DFT results

PET-OMAD-S+D3(BJ) (machine-learned potential) run on triclinic Cu₄AlGa₃Te₈ in P1 finished: volume = 25 A^3/atom
r²SCAN run on monoclinic PdAu₂ in C2/m, -3.6% strain applied along the [010] axis finished: volume = 17 A^3/atom